ferroelectric Pca21-phase ZrO2 with uncompensated V_O (1.56% of O sites), (001) film at 0% biaxial strain, Zr32O63 cell, single domain, axis 1 the long one and 3 along the polarization as counted from fluorite / r2SCAN+rVV10 (remark: not checked against measurements) / piezoelectric constant e33: -1.85 C/m² / piezoelectric constant e31: -1.58 C/m² / piezoelectric constant e32: -1.89 C/m² / piezoelectric constant e15: -0.24 C/m² / piezoelectric constant e24: 0.72 C/m²
In-Ga-Zn oxide (amorphous, 3:1:1 metal atomic ratio), In atom (bonded to 5 O; 2.74 Å from the defect) at interstitial H (charge +1; as a hydroxyl; nearest metals In at 2.5 Å, Ga at 2.6 Å, In at 2.7 Å, In at 2.7 Å and In at 2.8 Å) / LAK on r2SCAN geometries (remark: such values missed their lab check, which had only other elements; a learned potential made the glass) / quadrupole coupling C_Q of ¹¹⁵In: 174 MHz